transition-state theory on rev-vdW-DF2//r²SCAN+rVV10 run on hydroxylated m-ZrO₂(1̄11) surface (4.5 bridging OH/nm²), reaction C4H9O2* + H2O → C4H10O2 + OH* at a full inhibitor layer of butanal (bound by butanal + H* → C4H9O*; 3.0 per nm²), 1.33 nm² surface unit cell, gas-phase pressure of 10 Pa (remark: r2SCAN+rVV10 missed its lab check on layers' densities and losses; a higher saddle may lie on the way) finished: log10 of the net rate per site in s⁻¹, ignoring competing reactions (150 °C) = -9.0, log10 of the net rate per site in s⁻¹, ignoring competing reactions (250 °C) = -5.3, log10 of the net rate per site in s⁻¹, ignoring competing reactions (350 °C) = -3.4, log10 of the net rate per site in s⁻¹, ignoring competing reactions (450 °C) = -2.0
transition-state theory on r²SCAN+rVV10 run on amorphous HfO₂ film surface with an areal OH density of 6.7/nm², reaction benzotriazole → C6H4N3* + H* (by N-H scission), 1.19 nm² surface unit cell, gas-phase pressure of 10 Pa (remark: this method missed its lab check on sticking probabilities; one patch of a glass that a learned potential made; the product can fall back, so it assumes a further step that takes 1 s) finished: log10 of the net rate per site in s⁻¹, ignoring competing reactions (150 °C) = -0.8, log10 of the net rate per site in s⁻¹, ignoring competing reactions (250 °C) = -0.9, log10 of the net rate per site in s⁻¹, ignoring competing reactions (350 °C) = -2.9, log10 of the net rate per site in s⁻¹, ignoring competing reactions (450 °C) = -4.5
transition-state theory on r²SCAN+rVV10 run on disordered RuO₂ layer on Ru(0001), with 3.8 OH per nm² (a model of ruthenium's native oxide), reaction O-H* + HfCl4 → O-HfCl3* + HCl at a full inhibitor layer of (dimethylamino)trimethylsilane (bound by SiMe3(NMe2) + H* → SiC3H9* + C2H7N; 2.5 per nm²), 1.57 nm² surface unit cell, gas-phase pressure of 10 Pa (remark: not checked against measurements; from a constrained structure, not a true saddle; one patch of a glass that a learned potential made; other bonds change too; the inhibitors move aside, over an unknown barrier; the top may be a constrained point on the way into the layer; with estimated vibrations) finished: log10 of the net rate per site in s⁻¹, ignoring competing reactions (150 °C) = -4.1, log10 of the net rate per site in s⁻¹, ignoring competing reactions (250 °C) = -3.4, log10 of the net rate per site in s⁻¹, ignoring competing reactions (350 °C) = -3.0
transition-state theory on optB88-vdW//r²SCAN+rVV10 run on a-WO₃ with 4.1 OH/nm² (W native oxide model), reaction O-H* + Hf(NMe2)4 → O-Hf(NMe2)3* + HNMe2 (Hf(NMe2)4 = tetrakis(dimethylamido)hafnium) at a full inhibitor layer of acetic acid (bound by AcOH + OH* → C2H3O2* + H2O; 3.4 per nm²), less one molecule per cell,, 1.46 nm² surface unit cell, gas-phase pressure of 10 Pa (remark: not checked against measurements; from a constrained structure, not a true saddle; its electronic state is in doubt; may be too low, as electrons probably enter the slab's coarsely sampled conduction band; one patch of a glass that a learned potential made; the constraint may raise the top; with estimated vibrations) finished: log10 of the net rate per site in s⁻¹, ignoring competing reactions (150 °C) = 3.9, log10 of the net rate per site in s⁻¹, ignoring competing reactions (250 °C) = 3.2, log10 of the net rate per site in s⁻¹, ignoring competing reactions (350 °C) = 1.9
transition-state theory on rev-vdW-DF2//r²SCAN+rVV10 run on bare Ru(0001), reaction RuO4 → RuO3* + O* at a full inhibitor layer of (dimethylamino)trimethylsilane (bound by SiMe3(NMe2) → SiC5H14N* + ½ H2; 1.9 per nm²), 1.57 nm² cell, gas at 10 Pa (remark: not checked against measurements; from a constrained structure, not a true saddle; its electronic state is in doubt; the inhibitors move aside, over an unknown barrier; with estimated vibrations) finished: log10 of the net rate per site in s⁻¹, ignoring competing reactions (150 °C) = 4.3, log10 of the net rate per site in s⁻¹, ignoring competing reactions (250 °C) = 4.3, log10 of the net rate per site in s⁻¹, ignoring competing reactions (350 °C) = 4.2
transition-state theory on ωB97M-V//r²SCAN+rVV10 run on amorphous TiO₂ film surface with an areal OH density of 4.1/nm², reaction MoO2Br2 → MoO2Br* + Br*, 1.46 nm² surface unit cell, gas-phase pressure of 10 Pa (remark: r2SCAN+rVV10 missed its lab check on sticking probabilities; one patch of a glass that a learned potential made; the product can fall back, so it assumes a further step that takes 1 s; the saddle may be that of another motion; with estimated vibrations) finished: log10 of the net rate per site in s⁻¹, ignoring competing reactions (150 °C) = -0.6, log10 of the net rate per site in s⁻¹, ignoring competing reactions (250 °C) = -2.6, log10 of the net rate per site in s⁻¹, ignoring competing reactions (350 °C) = -4.5, log10 of the net rate per site in s⁻¹, ignoring competing reactions (450 °C) = -5.9
transition-state theory on rev-vdW-DF2//r²SCAN+rVV10 run on O-terminated TiN(111) with 1 ML O on the sites of the next N layer and H on 1/3 of the O atoms, reaction Ru(tmm)(CO)3 → Ru(tmm)(CO)2* + CO (Ru(tmm)(CO)3 = tricarbonyl(trimethylenemethane)ruthenium), 0.93 nm² surface unit cell, gas-phase pressure of 10 Pa (remark: this method missed its lab check on sticking probabilities; a structure isn't fully relaxed; an approximate top, which may be no true saddle; with estimated vibrations) finished: log10 of the net rate per site in s⁻¹, ignoring competing reactions (150 °C) = -15.1, log10 of the net rate per site in s⁻¹, ignoring competing reactions (250 °C) = -12.3, log10 of the net rate per site in s⁻¹, ignoring competing reactions (350 °C) = -10.4, log10 of the net rate per site in s⁻¹, ignoring competing reactions (450 °C) = -8.9
transition-state theory on r²SCAN+rVV10 run on bare W(110) surface, reaction Mo(NtBu)2(NMe2)2 → Mo(NtBu)2(NMe2)* + NMe2* (Mo(NtBu)2(NMe2)2 = bis(tert-butylimido)bis(dimethylamido)molybdenum) at a full inhibitor layer of butanal (bound by butanal → C4H7O* + ½ H2; 4.0 per nm²), less one molecule per cell,, 1.48 nm² surface unit cell, gas-phase pressure of 10 Pa (remark: not checked against measurements; the inhibitors move aside, over an unknown barrier; the product can fall back, so it assumes a further step that takes 1 s; with estimated vibrations) finished: log10 of the net rate per site in s⁻¹, ignoring competing reactions (150 °C) = -15.0, log10 of the net rate per site in s⁻¹, ignoring competing reactions (250 °C) = -13.5, log10 of the net rate per site in s⁻¹, ignoring competing reactions (350 °C) = -13.9
transition-state theory on optB88-vdW//r²SCAN+rVV10 run on amorphous Si3N4 with 4.3 NH2 and 4.3 NH per nm², reaction [C7H5O2]* + HfCl4 → Cl* + [C7H5O2]HfCl3 at a full inhibitor layer of benzoic acid (bound by PhCOOH + NH2* → C7H5O2* + NH3; 4.3 per nm²), 1.16 nm² cell, gas at 10 Pa (remark: not checked against measurements; a higher saddle may lie on the way; its edge-sharing tetrahedra may be unusually reactive; one patch of a glass that a learned potential made; the slab has a lower form; with estimated vibrations) finished: log10 of the net rate per site in s⁻¹, ignoring competing reactions (150 °C) = -30.9, log10 of the net rate per site in s⁻¹, ignoring competing reactions (250 °C) = -25.4, log10 of the net rate per site in s⁻¹, ignoring competing reactions (350 °C) = -21.6
transition-state theory on HSE06-D3(BJ)//r²SCAN+rVV10 run on H-passivated Si(100)-2×1 with each dimer atom bonded to one H, reaction [C4H9O3P]H* + Hf(NMe2)4 → [C4H9O3P]Hf(NMe2)3* + HNMe2 (Hf(NMe2)4 = tetrakis(dimethylamido)hafnium) at a full inhibitor layer of butylphosphonic acid (bound by BuPO3H2 + H* → PC4H10O3* + H2; 5.1 per nm²), 1.18 nm² surface unit cell, gas-phase pressure of 10 Pa (remark: not checked against measurements; from a constrained structure, not a true saddle; the final products' energy is unknown; with estimated vibrations) finished: log10 of the net rate per site in s⁻¹, ignoring competing reactions (150 °C) = -52.6, log10 of the net rate per site in s⁻¹, ignoring competing reactions (250 °C) = -43.6, log10 of the net rate per site in s⁻¹, ignoring competing reactions (350 °C) = -37.4
transition-state theory on rev-vdW-DF2//r²SCAN+rVV10 run on amorphous SiO₂ film surface with an areal OH density of 4.1/nm², reaction O-[C8H11O2Si]* + HfCp(NMe2)3 → O-Hf(C5H5)(NMe2)2* + [C8H11O2Si]NMe2 (HfCp(NMe2)3 = (cyclopentadienyl)tris(dimethylamido)hafnium) at a full inhibitor layer of trimethoxy(phenyl)silane (bound by SiPh(OMe)3 + H* → SiC8H11O2* + CH4O; 2.1 per nm²), less one molecule per cell,, 1.45 nm² surface unit cell, gas-phase pressure of 10 Pa (remark: not checked against measurements; an unconfirmed saddle; one patch of a glass that a learned potential made; the reference layer relaxed to a lower form; the slab has a lower form; with estimated vibrations) finished: log10 of the net rate per site in s⁻¹, ignoring competing reactions (150 °C) = -14.4, log10 of the net rate per site in s⁻¹, ignoring competing reactions (250 °C) = -12.3, log10 of the net rate per site in s⁻¹, ignoring competing reactions (350 °C) = -10.8
transition-state theory on optB88-vdW//r²SCAN+rVV10 run on amorphous Al2O3 with 7.2 OH per nm², reaction OH* + EtSH → SEt* + H2O (EtSH = ethanethiol), 1.11 nm² cell, gas at 10 Pa (remark: r2SCAN+rVV10 missed its lab check on sticking probabilities; an unconfirmed saddle; one patch of a glass that a learned potential made; other bonds change too; the slab has a lower form; with estimated vibrations) finished: log10 of the net rate per site in s⁻¹, ignoring competing reactions (150 °C) = -8.6, log10 of the net rate per site in s⁻¹, ignoring competing reactions (250 °C) = -6.4, log10 of the net rate per site in s⁻¹, ignoring competing reactions (350 °C) = -4.8, log10 of the net rate per site in s⁻¹, ignoring competing reactions (450 °C) = -3.7